Crystal & Symmetry & System & Method & Remark & Surface energy [J/m²] \\
\hline
H6MgSr2(10-10) surface & P-3m1, trigonal & 4.7-Å-thick slab & DFT-PBE & doubtful: it includes the strain energy of another functional's geometry & 0.7 \\
alpha-OTi(100) surface & C2/m, monoclinic & 7.9-Å-thick slab & DFT-PBEsol & - & 2.3 \\
GeNi2Si(001) surface & P2_1/m, monoclinic & 5.7-Å-thick slab & DFT-PBEsol & - & 1.6 \\
Ti4CN3 & R-3m & (11-20) surface, 4.5 Å film & PET-OMat-S (machine-learned potential) & - & 3.0 \\